Relaxed structures from a DFT study of an O vacancy near the interface of orthorhombic HfO2(100) on amorphous SiO2

They can include metastable forms and reference structures, such as a clean host or a free molecule. Learned potentials proposed many of the starting structures, and made any amorphous part.

A periodic cell (Hf50O173Si37), relaxed in HSE06:
260
Lattice="11.2608 0 0 0.0512 11.2991 0 0 0 25.829" pbc="T T T"
O 9.712 7.962 0.041
O 11.111 10.266 0.034
O 10.76 4.884 0.11
O 3.035 6.03 0.062
O 6.687 1.053 0.153
O 0.529 6.918 0.217
O 5.061 7.589 0.208
O 7.303 8.875 0.24
O 5.12 4.199 0.327
O 2.396 10.921 0.373
Hf 2.311 1.878 0.953
Hf 1.409 5.199 1.001
Hf 3.562 9.315 1.042
Hf 9.057 4.169 1.06
Hf 11.264 8.639 1.202
Hf 5.931 2.739 1.296
Hf 4.725 5.848 1.298
Hf 6.797 10.675 1.256
Hf 10.309 0.718 1.417
Hf 8.214 7.408 1.392
O 10.47 2.92 1.706
O 4.159 1.729 1.806
O 8.725 10.687 1.797
O 6.617 6.204 1.905
O 1.887 8.435 1.863
O 1.779 3.46 2.407
O 5.272 10.065 2.376
O 0.947 1.069 2.467
O 7.617 3.32 2.488
O 3.075 5.548 2.478
O 8.861 5.603 2.607
O 4.171 7.838 2.622
O 9.878 7.939 2.563
O 10.989 10.219 2.647
O 6.407 1.018 2.724
O 0.665 6.154 2.891
O 5.216 4.14 2.954
O 7.455 8.655 2.98
O 2.998 10.683 3.016
O 9.676 1.34 3.31
Hf 4.538 0.524 3.583
Hf 0.124 2.748 3.586
Hf 2.415 7.342 3.593
Hf 7.005 5.107 3.668
Hf 9.225 9.728 3.688
Hf 5.623 8.58 3.95
Hf 3.351 4.063 3.962
Hf 10.241 6.325 4.017
Hf 1.228 10.856 3.953
Hf 7.845 1.778 4.066
O 3.445 2.001 4.434
O 10.256 4.216 4.449
O 5.78 6.52 4.476
O 1.212 8.748 4.47
O 7.957 11.014 4.559
O 0.478 1.303 5.025
O 2.727 5.807 5.017
O 9.492 8.105 5.047
O 5.011 10.334 5.006
O 7.216 3.575 5.079
O 1.638 3.549 5.209
O 8.421 5.818 5.203
O 3.878 8.065 5.212
O 10.652 10.357 5.242
O 6.108 1.307 5.326
O 4.6 4.254 5.675
O 0.155 6.521 5.706
O 6.848 8.78 5.701
O 2.434 11.071 5.698
O 9.071 2.041 5.79
Hf 4.527 6.33 6.237
Hf 11.292 8.617 6.245
Hf 2.258 1.816 6.256
Hf 9.026 4.082 6.283
Hf 6.776 10.851 6.284
Hf 10.282 0.64 6.605
Hf 1.324 5.111 6.621
Hf 8.049 7.413 6.581
Hf 3.597 9.653 6.588
Hf 5.785 2.893 6.655
O 10.86 3.972 7.143
O 6.361 6.2 7.093
O 1.874 8.541 7.11
O 4.069 1.758 7.181
O 8.602 10.799 7.167
O 0.793 1.149 7.574
O 3.096 5.661 7.625
O 9.834 7.942 7.622
O 5.342 10.211 7.644
O 7.573 3.443 7.71
O 8.711 5.679 7.813
O 4.228 7.95 7.819
O 10.96 10.188 7.794
O 1.944 3.394 7.91
O 6.455 1.169 7.951
O 0.733 6.244 8.323
O 7.467 8.54 8.322
O 9.709 1.749 8.422
O 5.196 3.965 8.404
O 3.03 10.791 8.351
Hf 2.46 7.404 8.836
Hf 4.683 0.645 8.933
Hf 0.15 2.88 8.923
Hf 6.892 5.208 8.888
Hf 9.158 9.709 8.859
Hf 1.187 10.793 9.128
Hf 10.143 6.405 9.16
Hf 7.864 1.926 9.33
Hf 3.379 4.021 9.332
Hf 5.64 8.679 9.271
O 1.179 8.738 9.631
O 5.647 6.588 9.665
O 10.247 4.339 9.807
O 8.21 11.226 9.943
O 3.486 1.962 9.971
O 0.605 1.231 10.082
O 2.697 5.819 10.214
O 9.535 8.145 10.209
O 5.106 10.443 10.23
O 10.636 10.351 10.329
O 7.242 3.712 10.384
O 8.352 5.96 10.369
O 3.839 8.174 10.498
O 6.128 1.461 10.595
O 1.57 3.538 10.603
O 6.941 8.93 10.936
O 4.605 4.297 11.029
O 11.239 6.551 10.99
O 9.074 2.21 11.133
O 2.225 10.822 11.094
Hf 4.415 6.389 11.406
Hf 0.098 8.645 11.409
Hf 2.134 1.554 11.492
Hf 8.978 4.269 11.469
Hf 6.676 10.934 11.64
Hf 9.912 0.417 11.651
Hf 1.201 5.262 11.827
Hf 8.175 7.545 11.813
Hf 5.863 3.05 12.084
O 6.332 6.343 12.128
O 1.789 8.22 12.267
Hf 3.312 9.478 12.279
O 10.789 3.987 12.489
O 0.253 1.488 12.582
O 8.405 11.053 12.561
O 2.978 5.799 12.795
O 3.436 1.005 12.933
O 9.844 8.167 12.854
O 10.932 10.296 12.899
O 8.734 5.796 12.952
O 5.139 10.362 13.046
O 6.049 1.269 13.095
O 4.578 7.723 13.128
O 1.869 3.269 13.247
O 7.432 3.8 13.192
Si 0.255 2.873 13.39
Si 6.058 7.207 13.54
O 7.245 8.249 13.515
O 4.508 3.417 13.557
O 0.779 5.838 13.748
Si 4.754 0.515 13.751
Si 10.292 9.262 13.989
Si 7.779 5.147 14.115
O 2.7 9.848 14.151
Si 2.257 6.114 14.288
Si 3.14 3.501 14.364
O 6.441 5.992 14.585
O 10.964 2.675 14.843
O 0.304 8.712 14.799
O 2.869 4.882 15.144
O 9.168 9.597 15.101
O 2.527 7.427 15.16
Si 1.873 8.914 15.155
O 4.736 0.674 15.378
O 8.667 4.985 15.449
O 2.846 2.35 15.465
O 0.375 0.299 15.952
Si 11.022 1.766 16.176
Si 4.089 1.826 16.353
O 9.483 7.349 16.41
O 5.046 3.142 16.514
O 9.481 1.559 16.604
Si 9.184 8.936 16.596
Si 9.382 5.766 16.688
O 1.798 9.519 16.675
O 10.781 5.018 17.018
Si 0.566 10.465 17.128
O 0.562 2.641 17.27
O 7.482 3.071 17.302
O 7.765 9.139 17.398
O 10.423 9.66 17.368
Si 6.022 3.576 17.727
O 3.675 1.393 17.866
Si 8.679 2.171 17.859
Si 11.068 3.819 18.084
O 6.073 5.149 18.128
O 8.607 5.563 18.071
O 0.825 0.01 18.476
O 8.06 0.96 18.707
O 9.725 3.107 18.68
Si 7.069 8.899 18.87
O 5.551 2.749 19.027
Si 7.321 5.79 18.981
O 5.46 9.072 19.163
Si 4.251 1.85 19.334
O 0.715 4.326 19.291
O 7.292 7.361 19.261
O 1.284 6.889 19.684
O 7.805 9.913 19.888
Si 8.433 0.07 19.997
Si 0.353 10.947 19.962
O 4.706 0.549 20.147
O 0.617 9.378 20.068
O 10.061 11.223 20.099
Si 1.21 5.414 20.343
O 3.308 2.672 20.383
O 7.485 5.021 20.385
O 3.11 8.655 20.458
Si 1.559 8.21 20.582
Si 4.716 8.787 20.598
O 2.691 5.105 20.878
O 1.023 0.5 21.111
O 5.129 4.329 21.24
O 7.955 0.856 21.29
O 5.312 7.452 21.296
Si 3.605 3.91 21.421
O 0.248 5.458 21.65
Si 4.693 0.195 21.733
Si 6.645 4.58 21.692
O 5.061 9.922 21.704
O 1.01 7.916 22.085
O 7.284 3.235 22.29
O 3.264 0.456 22.385
Si 7.265 1.637 22.493
Si 1.694 0.704 22.551
O 5.747 1.08 22.572
O 6.602 5.77 22.794
Si 0.497 6.556 22.82
Si 5.587 7.029 22.831
O 3.381 3.689 23.018
O 1.395 2.179 23.154
O 4.189 6.704 23.551
O 1.202 10.928 23.647
O 10.43 6.576 23.732
O 6.266 8.225 23.707
O 8.125 1.307 23.812
O 1.732 6.211 23.784
Si 2.518 2.886 24.132
Si 2.941 6.982 24.55
O 3.274 1.755 24.978
O 2.802 8.49 25.088
Si 5.93 8.659 25.207
Si 1.086 11.108 25.232
Si 10.252 6.432 25.348
Si 8.201 1.603 25.403
O 1.918 3.644 25.506
O 5.218 10.062 25.602
O 0.527 1.278 25.741
O 7.755 3.187 25.716
O 8.653 5.901 25.795

A periodic cell (Hf50O173Si37, charge -1, net moment 1 μB), relaxed in HSE06:
260
Lattice="11.2608 0 0 0.0512 11.2991 0 0 0 25.829" pbc="T T T"
O 9.654 7.949 0.018
O 6.681 1.046 0.104
O 2.928 5.952 0.11
O 4.961 7.581 0.21
O 5.074 4.168 0.306
O 0.376 6.779 0.328
O 7.239 8.831 0.266
O 2.386 10.894 0.372
Hf 2.366 1.79 0.967
Hf 9.125 4.11 0.996
Hf 1.145 4.99 0.993
Hf 3.54 9.278 1.05
Hf 5.978 2.741 1.244
Hf 11.238 8.593 1.194
Hf 6.8 10.688 1.212
Hf 10.243 0.647 1.304
Hf 4.654 5.802 1.28
Hf 8.2 7.372 1.408
O 4.232 1.642 1.75
O 8.711 10.647 1.82
O 10.917 3.804 1.906
O 6.554 6.218 1.894
O 1.85 8.441 1.88
O 0.886 1.111 2.412
O 7.633 3.357 2.438
O 5.307 10.065 2.369
O 2.033 3.358 2.451
O 3.129 5.566 2.576
O 8.839 5.606 2.61
O 4.144 7.886 2.635
O 9.88 7.907 2.56
O 6.47 1.025 2.7
O 10.972 10.197 2.659
O 5.244 4.091 2.943
O 0.711 6.167 2.964
O 7.474 8.6 3.019
O 3.001 10.736 2.987
O 9.719 1.661 3.074
Hf 4.588 0.531 3.552
Hf 0.248 2.819 3.583
Hf 7.012 5.109 3.629
Hf 2.405 7.312 3.591
Hf 9.229 9.666 3.7
Hf 5.627 8.566 3.937
Hf 1.225 10.859 3.92
Hf 7.906 1.821 4.008
Hf 3.413 4.067 3.967
Hf 10.256 6.285 4.017
O 3.503 1.981 4.453
O 10.301 4.232 4.539
O 5.784 6.513 4.484
O 1.249 8.768 4.491
O 8.066 11.071 4.538
O 0.499 1.279 5.006
O 5.043 10.333 4.987
O 7.258 3.569 5.051
O 2.747 5.806 5.076
O 9.531 8.075 5.056
O 1.667 3.535 5.207
O 8.42 5.814 5.214
O 3.917 8.065 5.238
O 10.663 10.346 5.242
O 6.149 1.308 5.304
O 9.123 2.035 5.75
O 4.656 4.258 5.697
O 0.179 6.525 5.73
O 6.91 8.803 5.686
O 2.45 11.056 5.692
Hf 2.294 1.79 6.237
Hf 4.55 6.328 6.242
Hf 0.071 8.61 6.235
Hf 6.817 10.859 6.247
Hf 9.064 4.081 6.267
Hf 10.313 0.634 6.583
Hf 5.825 2.881 6.636
Hf 1.353 5.112 6.626
Hf 8.079 7.409 6.574
Hf 3.626 9.654 6.574
O 6.387 6.22 7.11
O 1.905 8.54 7.127
O 4.102 1.753 7.178
O 10.889 3.975 7.17
O 8.628 10.802 7.168
O 0.818 1.148 7.566
O 9.858 7.945 7.629
O 5.378 10.217 7.623
O 7.598 3.438 7.703
O 3.131 5.652 7.658
O 8.739 5.677 7.819
O 4.253 7.957 7.836
O 10.99 10.185 7.792
O 6.489 1.166 7.946
O 1.977 3.387 7.912
O 0.763 6.245 8.336
O 7.494 8.542 8.33
O 9.733 1.749 8.416
O 5.23 3.957 8.41
O 3.06 10.795 8.351
Hf 2.488 7.406 8.84
Hf 9.188 9.708 8.847
Hf 4.712 0.646 8.916
Hf 0.177 2.878 8.913
Hf 6.915 5.206 8.878
Hf 1.214 10.79 9.117
Hf 10.168 6.405 9.155
Hf 7.892 1.927 9.318
Hf 3.408 4.028 9.318
Hf 5.671 8.679 9.259
O 1.207 8.739 9.642
O 5.673 6.587 9.675
O 10.277 4.338 9.817
O 3.518 1.96 9.971
O 8.243 11.226 9.951
O 0.638 1.225 10.076
O 2.722 5.821 10.227
O 9.558 8.146 10.214
O 5.143 10.443 10.216
O 10.664 10.35 10.328
O 7.27 3.711 10.385
O 8.377 5.959 10.373
O 3.865 8.177 10.514
O 6.157 1.461 10.593
O 1.597 3.536 10.604
O 6.962 8.927 10.948
O 4.63 4.297 11.033
O 11.262 6.552 10.995
O 9.101 2.21 11.133
O 2.257 10.82 11.094
Hf 4.442 6.388 11.408
Hf 0.118 8.644 11.407
Hf 2.162 1.555 11.479
Hf 9.006 4.267 11.464
Hf 9.927 0.414 11.642
Hf 6.702 10.934 11.631
Hf 1.226 5.259 11.82
Hf 8.197 7.541 11.81
Hf 5.888 3.048 12.071
O 6.359 6.338 12.136
O 1.805 8.222 12.28
Hf 3.332 9.473 12.272
O 10.813 3.985 12.492
O 0.275 1.483 12.576
O 8.425 11.055 12.567
O 3.001 5.796 12.798
O 3.453 1.008 12.937
O 9.863 8.162 12.857
O 10.947 10.295 12.902
O 8.758 5.79 12.958
O 5.157 10.362 13.04
O 6.07 1.267 13.092
O 4.602 7.715 13.139
O 1.892 3.266 13.245
O 7.45 3.793 13.195
Si 0.279 2.867 13.384
Si 6.083 7.203 13.545
O 7.271 8.241 13.525
O 4.533 3.41 13.56
Si 4.773 0.516 13.744
O 0.8 5.832 13.748
Si 10.307 9.26 13.987
Si 7.797 5.139 14.113
O 2.723 9.845 14.155
Si 2.277 6.108 14.286
Si 3.162 3.496 14.36
O 6.461 5.986 14.591
O 10.993 2.671 14.841
O 0.317 8.713 14.804
O 2.889 4.875 15.144
Si 1.891 8.909 15.149
O 9.181 9.587 15.104
O 2.54 7.42 15.164
O 4.757 0.673 15.374
O 2.859 2.345 15.465
O 8.676 4.975 15.456
O 0.38 0.293 15.954
Si 11.032 1.763 16.172
Si 4.103 1.82 16.349
O 9.491 7.338 16.421
O 5.05 3.144 16.513
O 9.485 1.566 16.588
Si 9.194 8.926 16.597
Si 9.383 5.755 16.698
O 1.813 9.514 16.672
O 10.781 5.006 17.029
Si 0.578 10.454 17.122
O 0.563 2.631 17.28
O 7.482 3.07 17.3
O 7.777 9.128 17.406
O 10.434 9.651 17.367
Si 6.023 3.581 17.725
Si 8.677 2.162 17.847
O 3.697 1.38 17.863
Si 11.063 3.806 18.094
O 6.078 5.156 18.122
O 8.609 5.556 18.085
O 0.891 11.292 18.473
O 8.057 0.943 18.682
O 9.718 3.09 18.681
Si 7.08 8.892 18.879
O 5.549 2.762 19.027
Si 7.32 5.788 18.992
O 5.469 9.049 19.166
Si 4.261 1.844 19.335
O 0.694 4.315 19.31
O 7.308 7.358 19.282
O 1.31 6.872 19.671
O 7.808 9.916 19.892
Si 0.35 10.917 19.95
Si 8.434 0.075 19.989
O 0.578 9.339 20.035
O 4.748 0.556 20.15
O 10.063 11.23 20.078
O 3.294 2.65 20.373
O 7.452 5.02 20.398
Si 1.187 5.411 20.358
O 3.1 8.697 20.409
Si 1.565 8.206 20.556
Si 4.706 8.776 20.595
O 2.65 5.072 20.913
O 1.038 0.44 21.104
O 5.093 4.306 21.237
O 7.961 0.881 21.268
O 5.232 7.425 21.315
Si 3.573 3.876 21.436
O 0.197 5.502 21.638
Si 4.721 0.184 21.734
Si 6.604 4.571 21.699
O 5.077 9.908 21.692
O 1.058 7.921 22.069
O 7.259 3.235 22.285
O 3.283 0.442 22.36
Si 1.708 0.657 22.544
Si 7.285 1.639 22.501
O 5.777 1.048 22.587
O 6.531 5.752 22.805
Si 0.46 6.598 22.813
Si 5.497 6.998 22.858
O 3.355 3.647 23.028
O 1.382 2.13 23.13
O 4.107 6.666 23.586
O 1.234 10.873 23.634
O 10.372 6.733 23.676
O 6.197 8.188 23.723
O 8.18 1.332 23.792
O 1.64 6.196 23.817
Si 2.491 2.824 24.136
Si 2.861 6.915 24.619
O 3.269 1.689 24.948
O 2.694 8.436 25.129
Si 5.873 8.631 25.225
Si 1.085 11.064 25.218
Si 10.171 6.408 25.272
Si 8.235 1.598 25.404
O 1.881 3.545 25.515
O 10.679 4.783 25.532
O 5.174 10.045 25.587
O 0.507 1.228 25.716
O 7.709 3.175 25.677
O 8.618 5.864 25.819
O 11.12 10.191 25.82

A periodic cell (Hf50O173Si37, charge -2), relaxed in HSE06:
260
Lattice="11.2608 0 0 0.0512 11.2991 0 0 0 25.829" pbc="T T T"
O 6.434 1.169 0.027
O 9.638 7.966 0.021
O 2.881 5.992 0.143
O 4.931 7.596 0.204
O 4.926 4.179 0.332
O 0.344 6.789 0.335
O 7.217 8.832 0.286
O 2.341 10.896 0.402
Hf 9.104 4.043 0.926
Hf 2.33 1.809 0.974
Hf 1.096 4.989 0.971
Hf 3.547 9.318 1.08
Hf 6.862 10.799 1.082
Hf 10.03 0.679 1.185
Hf 11.236 8.629 1.185
Hf 5.909 2.795 1.258
Hf 4.631 5.842 1.285
Hf 8.205 7.369 1.418
O 4.182 1.636 1.773
O 10.897 3.773 1.885
O 6.548 6.187 1.867
O 1.853 8.424 1.876
O 8.699 10.5 1.866
O 2.024 3.406 2.433
O 7.644 3.361 2.444
O 5.411 10.07 2.35
O 0.98 1.114 2.475
O 3.186 5.583 2.633
O 8.844 5.609 2.61
O 4.158 7.909 2.633
O 9.92 7.883 2.558
O 6.492 1.046 2.655
O 11.003 10.17 2.667
O 9.699 1.619 3.006
O 5.257 4.059 2.98
O 0.733 6.128 2.965
O 3.047 10.653 2.98
O 7.518 8.455 3.109
Hf 4.615 0.504 3.511
Hf 0.259 2.794 3.545
Hf 7.032 5.108 3.611
Hf 2.415 7.311 3.582
Hf 9.246 9.641 3.697
Hf 5.657 8.567 3.918
Hf 1.234 10.856 3.894
Hf 7.904 1.822 3.987
Hf 3.42 4.055 3.972
Hf 10.265 6.267 3.995
O 3.508 1.949 4.447
O 10.3 4.204 4.529
O 5.78 6.495 4.484
O 1.26 8.743 4.503
O 8.069 11.059 4.531
O 0.485 1.272 5.012
O 5.058 10.328 4.986
O 7.263 3.566 5.055
O 2.748 5.801 5.097
O 9.553 8.051 5.069
O 1.675 3.519 5.203
O 8.43 5.802 5.217
O 3.93 8.059 5.235
O 10.678 10.332 5.242
O 6.159 1.305 5.286
O 9.127 2.019 5.736
O 4.651 4.244 5.712
O 0.18 6.5 5.737
O 6.914 8.797 5.71
O 2.453 11.041 5.688
Hf 2.305 1.771 6.214
Hf 9.078 4.067 6.247
Hf 4.561 6.322 6.226
Hf 0.085 8.591 6.221
Hf 6.83 10.853 6.229
Hf 10.327 0.623 6.565
Hf 5.838 2.873 6.622
Hf 1.366 5.099 6.618
Hf 8.095 7.398 6.561
Hf 3.641 9.644 6.558
O 6.396 6.21 7.111
O 1.918 8.529 7.131
O 4.11 1.743 7.174
O 10.898 3.96 7.169
O 8.636 10.793 7.168
O 0.828 1.139 7.567
O 9.867 7.939 7.637
O 5.387 10.213 7.621
O 7.609 3.43 7.703
O 3.145 5.642 7.67
O 8.751 5.668 7.82
O 4.266 7.952 7.837
O 11.001 10.175 7.789
O 6.498 1.161 7.941
O 1.987 3.379 7.916
O 0.774 6.236 8.339
O 7.507 8.531 8.341
O 9.74 1.742 8.416
O 5.243 3.946 8.414
O 3.068 10.787 8.351
Hf 2.497 7.4 8.83
Hf 9.199 9.701 8.836
Hf 4.717 0.639 8.901
Hf 0.184 2.869 8.901
Hf 6.924 5.202 8.866
Hf 10.177 6.402 9.147
Hf 1.221 10.786 9.104
Hf 5.681 8.677 9.248
Hf 7.899 1.924 9.306
Hf 3.417 4.029 9.304
O 1.219 8.734 9.647
O 5.681 6.581 9.677
O 10.289 4.333 9.819
O 3.529 1.954 9.969
O 8.254 11.222 9.955
O 0.646 1.218 10.075
O 2.73 5.817 10.232
O 9.567 8.142 10.219
O 5.156 10.44 10.211
O 10.674 10.344 10.324
O 7.278 3.708 10.386
O 8.386 5.956 10.371
O 3.874 8.175 10.519
O 6.168 1.46 10.592
O 1.607 3.531 10.609
O 4.637 4.293 11.035
O 11.27 6.548 10.998
O 6.967 8.923 10.956
O 9.109 2.208 11.131
O 2.271 10.817 11.094
Hf 4.453 6.384 11.402
Hf 0.125 8.64 11.401
Hf 2.17 1.554 11.469
Hf 9.017 4.264 11.456
Hf 9.931 0.412 11.632
Hf 6.711 10.933 11.623
Hf 1.235 5.253 11.814
Hf 8.205 7.537 11.804
Hf 5.897 3.046 12.06
O 6.37 6.332 12.137
O 1.809 8.224 12.289
Hf 3.341 9.468 12.26
O 10.818 3.982 12.497
O 0.281 1.48 12.576
O 8.432 11.055 12.568
O 3.007 5.795 12.797
O 3.456 1.017 12.94
O 9.868 8.161 12.86
O 10.952 10.296 12.9
O 8.767 5.787 12.958
O 5.158 10.364 13.035
O 6.076 1.267 13.09
O 4.612 7.709 13.142
O 7.456 3.788 13.199
O 1.893 3.266 13.255
Si 0.282 2.861 13.385
Si 6.092 7.197 13.543
O 7.281 8.234 13.53
O 4.541 3.411 13.561
Si 4.777 0.518 13.737
O 0.806 5.832 13.747
Si 10.311 9.263 13.983
Si 7.804 5.136 14.108
O 2.733 9.846 14.153
Si 2.282 6.109 14.281
Si 3.169 3.498 14.357
O 6.469 5.981 14.592
O 10.981 2.663 14.841
O 0.319 8.721 14.809
O 2.897 4.879 15.143
Si 1.896 8.913 15.142
O 9.187 9.594 15.105
O 2.54 7.421 15.164
O 4.764 0.676 15.37
O 2.867 2.353 15.47
O 8.682 4.979 15.457
O 0.384 0.301 15.959
Si 11.029 1.767 16.18
Si 4.113 1.822 16.345
O 9.485 7.346 16.427
O 5.063 3.144 16.512
O 9.489 1.559 16.621
Si 9.198 8.937 16.598
Si 9.381 5.762 16.699
O 1.821 9.519 16.668
O 10.782 5.02 17.036
Si 0.587 10.458 17.122
O 0.562 2.645 17.28
O 7.491 3.078 17.311
O 7.783 9.148 17.414
O 10.442 9.656 17.367
Si 6.028 3.586 17.729
O 3.708 1.381 17.86
Si 8.681 2.173 17.874
Si 11.069 3.82 18.099
O 6.078 5.162 18.123
O 8.607 5.562 18.086
O 0.903 11.296 18.473
O 8.05 0.978 18.734
O 9.726 3.107 18.694
Si 7.083 8.908 18.887
O 5.552 2.766 19.027
Si 7.318 5.799 18.994
O 5.472 9.056 19.178
Si 4.265 1.846 19.336
O 0.7 4.328 19.314
O 7.312 7.371 19.276
O 1.327 6.875 19.677
O 7.807 9.93 19.903
Si 0.359 10.916 19.949
Si 8.442 0.086 20.023
O 0.582 9.336 20.016
O 10.071 11.23 20.063
O 4.75 0.56 20.152
O 3.292 2.653 20.365
O 7.446 5.042 20.403
Si 1.19 5.418 20.371
O 3.103 8.71 20.418
Si 1.568 8.213 20.562
Si 4.709 8.783 20.611
O 2.649 5.068 20.926
O 1.041 0.425 21.112
O 5.091 4.304 21.227
O 8.004 0.859 21.333
O 5.224 7.43 21.332
Si 3.574 3.87 21.442
O 0.194 5.519 21.643
Si 4.721 0.195 21.742
Si 6.596 4.577 21.702
O 5.085 9.919 21.7
O 1.046 7.937 22.068
O 7.267 3.239 22.259
O 3.278 0.445 22.357
Si 7.294 1.65 22.535
Si 1.704 0.663 22.558
O 5.78 1.065 22.579
O 6.509 5.748 22.814
Si 0.451 6.616 22.824
Si 5.48 7 22.881
O 3.364 3.633 23.03
O 1.371 2.149 23.103
O 4.088 6.674 23.606
O 10.359 6.755 23.675
O 6.191 8.185 23.736
O 1.222 10.899 23.655
O 8.156 1.389 23.849
O 1.632 6.22 23.823
Si 2.474 2.824 24.134
Si 2.841 6.947 24.646
O 3.213 1.663 24.938
O 2.672 8.47 25.133
Si 5.862 8.641 25.24
Si 1.048 11.084 25.244
Si 10.148 6.423 25.276
Si 8.082 1.651 25.473
O 1.865 3.561 25.492
O 10.67 4.792 25.506
O 5.16 10.058 25.564
O 0.462 1.24 25.745
O 7.535 3.252 25.694
O 8.61 5.868 25.805
O 11.056 10.213 25.788
